Q: What does r2SCAN+rVV10 give for K$_5$SbO$_4$Br$_2$ in Amm2?
A: The nearest-neighbour bond length d(Sb–O) is 1.89 Å, the nearest-neighbour bond length d(K–O) is 2.67 Å and the nearest-neighbour bond length d(K–Br) is 3.10 Å.

Task: estimate the r²SCAN result for Ca$_2$AgGa in Amm2.
Answer: nearest-neighbour bond length d(Ag–Ga) 2.76 Å, nearest-neighbour bond length d(Ca–Ag) 3.06 Å and nearest-neighbour bond length d(Ca–Ga) 3.12 Å